DFT results

formula & symmetry & system & functional & remark & result \\
\hline
orthorhombic Cs$_2$Pb$_2$Cl$_5$Br & Amm2, no. 38 & - & r2SCAN+SOC & - & volume 36.5 Å³ per atom \\
orthorhombic CdSnAsBi & I2$_1$2$_1$2$_1$, no. 24 & - & PET-MAD-S 1.6 (machine-learned potential) & - & bulk modulus 43 GPa \\
cubic CaIr$_3$B & Pm-3m, no. 221 & - & HSEsol & - & volume 14.1 Å³ per atom \\
monoclinic Sr$_3$Ag$_2$PdZn$_3$Ga$_3$ & Cm, no. 8 & - & PBEsol & doubtful: it relaxed to a cell whose proportions differ from the given one's by over 8% & energy of formation -0.34 eV per atom \\
LuAsO4 & I41/a & - & r2SCAN & - & density 7.756 g/cm³; mean distance to the nearest neighbour 1.796 Å; lattice constant a 4.935 Å; lattice constant c 11.04 Å; mean distance from the As site to its 4 nearest neighbours 1.699 Å \\
MgCu2GeTe4 & I-42m & - & PBEsol & - & bulk modulus 52 GPa \\
trigonal Ga$_2$AlNAs$_2$ & P3m1, no. 156 & in the In$_2$AlNAs$_2$ lattice & HSE06 & - & density of states within about 0.2 eV of the Fermi level 0.088 states/eV per atom \\
monoclinic ScAgSSe & Cm, no. 8 & - & optPBE-vdW & - & hole mass (harmonic mean over directions) 0.333 m_e \\
monoclinic KInS & P2$_1$/m, no. 11 & +1% equibiaxial strain in (001) & r2SCAN+SOC & - & calculated smallest direct gap 1.606 eV \\
orthorhombic Cd$_3$ZnTe$_4$ & Amm2, no. 38 & - & PBE0-1/3 & - & calculated smallest direct gap 2.754 eV \\
TiMoRu3Ir3 & P4mm & - & PET-OMat-S (machine-learned potential) & without LO-TO splitting & top optical phonon 231 cm⁻¹ \\
monoclinic Cd$_2$Hg$_2$ZnTe$_5$ & Cm, no. 8 & - & r2SCAN & without LO-TO splitting & top optical phonon 170 cm⁻¹ \\